Calculated properties

intermetallic Mg2Pt9Ni (space group #123), Li_Mg, 1 in 8; r2SCAN; electronic density of states near the Fermi level (within about 0.4 eV) 0.844 states/eV per atom; spin polarization near the Fermi level -14.35 %; highest spin magnetic moment among all atomic sites 0.920 μB
intermetallic SrPd2Ga (space group #166), V_Ga[0] (site 1 of 2), 48-atom cell; HSE06; electronic density of states near the Fermi level (within about 0.4 eV) 0.341 states/eV per atom
Ga3Rh2IrFe3Ti2Hf (space group #8); OFR2; electronic density of states near the Fermi level (within about 0.4 eV) 0.296 states/eV per atom
Ca3InNSb2 (space group Immm), Ge substituting for Sb, 1 in 10; HISS; electronic density of states near the Fermi level (within about 0.4 eV) 0.205 states/eV per atom